Simulation summary

C1 Ge1 La2 O7 (P-1) was studied in r2SCAN meta-GGA, where its strongest Raman line equals 304 cm-1, its strongest Raman line percent of area equals 8, its strongest Raman line efficiency equals 40 ×10⁻⁹ per cm per sr, its total Raman efficiency equals 480 ×10⁻⁹ per cm per sr and its mean electronic permittivity equals 3.57.
Within r2SCAN meta-GGA, Ba5(BO3)3(CN) (C2221) is found to have a strongest Raman line of 2120 cm-1, a strongest Raman line percent of area of 15, a strongest Raman line efficiency of 36 ×10⁻⁹ per cm per sr, a total Raman efficiency of 240 ×10⁻⁹ per cm per sr and a mean electronic permittivity of 3.08.